Computed values

Compound, Symmetry, Case, Theory, Remark, Result
Sc₃SbTe₃, I4₁32, -, r2SCAN meta-GGA, without scattering by electrons, "κ_lat along the a axis at 300 K from the phonon Boltzmann equation in r2SCAN 3.83 W/m·K; BTE-calculated b-direction phonon thermal conductivity κ_ph at 300 K in r2SCAN 3.83 W/m·K; κ_L along c at 300 K (r2SCAN-BTE) 3.83 W/m·K; r2SCAN-BTE orientationally averaged lattice thermal conductivity at 300 K in the isotopically pure limit 4.04 W/m·K; max. principal κ_L (300 K, BTE, r2SCAN) 3.83 W/m·K"
ZnCo2O4, Fd-3m, temperature: 300, r2SCAN meta-GGA, -, "max. principal κ_L (300 K, BTE, r2SCAN) 57.78 W/m·K; r2SCAN-BTE orientationally averaged lattice thermal conductivity at 300 K in the isotopically pure limit 60.06 W/m·K; four-phonon contribution to the total scattering rate of heat-carrying phonons at 300 K (BTE, r2SCAN) 4.0 %; κ-weighted median phonon MFP (r2SCAN, BTE, 300 K) 211.5 nm; κ_lat along the a axis at 300 K from the phonon Boltzmann equation in r2SCAN 57.78 W/m·K; BTE-calculated b-direction phonon thermal conductivity κ_ph at 300 K in r2SCAN 57.78 W/m·K"
Tl₄As₂S₅, Cm, -, "r2SCAN with independent particles and HSE06's gap, where absorption reaches 1 per μm", "by direct transitions alone, 0.43 eV above the indirect gap", E(α = 1 μm⁻¹) 1.84 eV
chalcopyrite BeSnAs₂, -, (112) surface plane, r2SCAN+rVV10, -, surface formation energy 1.02 J m⁻²